MnCdTe2 (P-4m2, no. 115) | B1WC | net magnetic moment: 1.25 μB per atom